First-principles data

When InGa2Al3P6 (#115) is calculated with GGA-PBEsol, the volume is 21.1 Å³ per atom.